First-principles data

Hf3Sn intermetallic (#86), (001)-oriented surface by r²SCAN+rVV10 → surface energy 1.86 J/m2
LaNi6Si4 (P-6m2), (30-31) surface, no spin by r2SCAN meta-GGA → surface energy 1.62 J/m2
Ir3Si (I4/mcm), (103) surface by r2SCAN meta-GGA → surface energy 2.75 J/m2
Cs2NaSb (cesium sodium antimonide) (#194), (0001)-oriented surface by r²SCAN+rVV10 → surface energy 0.15 J/m2
Pd5Se4 (I4/m), (130) surface by r2SCAN meta-GGA (remark: perhaps lowered by a distortion) → surface energy 0.42 J/m2
CaMgPt2P2 (P-3m1), (101) surface by r2SCAN meta-GGA → surface energy 0.75 J/m2
Rh5B4 (rhodium boride) (#194), (10-18)-oriented surface by r2SCAN meta-GGA → surface energy 2.13 J/m2
V6CoPd intermetallic (#200), (312)-oriented surface by r2SCAN meta-GGA → surface energy 2.65 J/m2